We ran r2SCAN0 on ordered Ge0.5Si0.5C (P-4m2) (at a pressure of 10 GPa) and found that its calculated smallest direct gap is 3.619 eV. When HfCoP (P-62m) (on the lattice of NbCoP) is calculated with TPSS, the calculated band gap is 0.00 eV. When beryllium zinc cadmium telluride (BeZn2CdTe4) (P-42m) is calculated with PBEsol+U, the electron effective mass is 0.12 m_e. When CsHg4P2As (P4/mmm) is calculated with optB88-vdW, the volume is 26.9 Å³/atom.